compound & symmetry & case & method & electronic density of states near the Fermi level (within about 0.2 eV) [states/eV per atom] \\
\hline
ordered Mo$_{0.5}$W$_{0.5}$C & #187 & on the lattice of TaWC2 & DFT-PBEsol & 0.183 \\